Simulation summary

With r2SCAN meta-GGA, we obtain for a Ga dangling bond (backed by three N) after O addition, near the interface of Si₃N₄ on the polar faces of GaN (0.6 Å into the GaN from interface 1, the Ga face, (0001), of GaN against Si3N4) (remark: one site in one model; the site was built around H, so may be tight; a lower structure may be missing; the passivant also bonds to other atoms; the defect moves or rebonds away from this site; not checked against measurements) an E_bind of O (isolated-atom reference, positive = stable against loss of the atom), same charge 0 with and without the atom of 5.93 eV, an E_bind of O (isolated-atom reference, positive = stable against loss of the atom), same charge -1 with and without the atom of 8.25 eV, a binding energy with respect to free atomic oxygen (positive if favorable) for a Fermi level at the GaN valence band edge of 4.06 eV, an O binding energy Eb (free-atom reference, positive if bound, EF at GaN midgap) of 6.25 eV and an energy cost of removing the bound O as a free atom with EF at the conduction band edge of GaN of 8.12 eV.
With HISS, we obtain for (V_N + O) near the interface of GaN(0001) with overlying Al₂SiO₅ (1.5 Å into the GaN from interface 1, the Ga face, (0001), of GaN against Al2SiO5) (remark: one site in one model; the defect moves or rebonds away from this site; includes a wider rearrangement of the stack; not checked against measurements) a binding energy with respect to free atomic oxygen (positive if favorable) for a Fermi level at the GaN valence band edge of 1.82 eV and an O binding energy Eb (free-atom reference, positive if bound, EF at GaN midgap) of 5.87 eV.